{"formula": "4H-SiC", "case": "carbon-site nitrogen (N_C), 4H, hexagonal C site, charge state +1", "xc": "r2SCAN meta-GGA", "distance between N and its 4 nearest Si neighbours [Å]": 1.91, "radial force constant kr between N and each of its 4 nearest Si neighbours [eV/Å²]": 3.8}
{"formula": "diamond cubic Si", "sg": "Fd-3m", "case": "interstitial N, neutral, 1 unpaired electron", "xc": "HSE06 hybrid DFT", "remark": "from a small supercell, whose images affect the defect strongly", "nearest-neighbor N–Si distance [Å]": 1.72, "bond-stretching force constant k between N and its nearest Si neighbor [eV/Å²]": 20.8, "N–Si distance to the 2nd nearest Si atom [Å]": 1.76, "radial N–Si force constant kr (2nd closest neighbouring Si atom) [eV/Å²]": 14.5, "distance between N and its 3rd closest Si neighbor [Å]": 1.77, "spring constant for stretching between nitrogen and the 3rd closest silicon atom [eV/Å²]": 14.1}